Calculated properties

r²SCAN+U gives monoclinic O13P3Ti3 (space group P21/m, No. 11) a Ti 3d PDOS per atom integrated over occupied states of 2.0, a centre of gravity of the occupied Ti 3d states with respect to the top of the valence band of -5.03 eV, a P 3p PDOS per atom integrated over occupied states of 1.0, a centre of gravity of the occupied P 3p states with respect to the top of the valence band of -7.39 eV, an O 2p PDOS per atom integrated over occupied states of 5.0 and a centre of gravity of the occupied O 2p states with respect to the top of the valence band of -5.05 eV.

r²SCAN+rVV10 predicts that hexagonal Ba-Ir compound BaIr (space group P63/mmc, No. 194) has a magnitude of the spin contribution to the iridium magnetic moment in the presence of SOC of 0.51 μB and a total spin mag. moment incl. SO coupling of 0.86 μB per formula unit.